DFT results

Within GGA-PBEsol, randomly placed Hf atoms on Al sites in ruthenium aluminide (RuAl) (No. 221) (c = 2.8/100 per lattice site, or 6% relative to Al sites only) is found to have a shortest distance from Hf to the nearest Hf of 3.11 Å, a shortest distance from Hf to the nearest Al of 2.92 Å, a shortest distance from Hf to the nearest Ru of 2.60 Å, a shortest distance from Al to the nearest Al of 2.92 Å, a shortest distance from Al to the nearest Ru of 2.52 Å and a shortest distance from Ru to the nearest Ru of 2.87 Å.